DFT results

Li4IrO5 in I4/m by r2SCAN-L -> calculated band gap 0.00 eV
YCu2Si2 in Fmmm by MACE-MPA-0 (machine-learned potential) -> shear modulus (Hill average) 67.38 GPa, Young's modulus (Hill average) 169.4 GPa, elastic constant C11 204.1 GPa, elastic constant C12 48.53 GPa, elastic constant C13 81.47 GPa, elastic constant C33 219.6 GPa
RuSn4 in Ccce, (110) surface, 8.2 Å film by r2SCAN (remark: doubtful: the reference from which the result counts may be unsound) -> surface energy 0.81 J/m2
Lu3Au5 in P-62m, #189 by r2SCAN -> elastic constant C33 140.2 GPa, elastic constant C44 42.85 GPa, highest zone-centre vibration of the computed cell 135.6 cm⁻¹, Poisson's ratio (Hill average) 0.338, longitudinal speed of sound in a polycrystal 3.302 km/s, transverse speed of sound in a polycrystal 1.633 km/s
IrPt4Pd3 in I4/mmm, (100) surface, 7.8 Å film by PBEsol (remark: doubtful: the cells may differ in a second way, such as a distortion that only some of them made, so their differences needn't come from the stated change) -> surface energy 2.26 J/m2
FePdSb4 in P21/c, (010) surface, 9.5 Å film by r2SCAN -> mean distance to the nearest neighbour 2.538 Å, distance between the film's outermost nuclei 7.591 Å, shortest distance between two atoms 2.436 Å
Sr2TiOsO6 in Fm-3m, F substituting for O, 1 in 18 by PBEsol -> substitution energy -0.06 eV
IrNiSi in P4/nmm, (100) surface, 12.2 Å film by r2SCAN -> work function 5.18 eV